Calculated properties

r²SCAN gives BaK₂O₂ [P3̄m1] a mass per unit volume of 3.87 g/cc, an E_hull (compound itself excluded from the hull) of 40 meV/atom and a cohesive energy of 3.65 eV/atom. r²SCAN+rVV10 gives LaSbTe [I4/mmm] an E_form of -1.48 eV/atom.